DFT-r2SCAN run on Li8SiO6 (P63cm) finished: r2SCAN gap without the coupling = 5.40 eV
DFT-r2SCAN run on K2B2S7 (C2/c) finished: r2SCAN gap without the coupling = 2.89 eV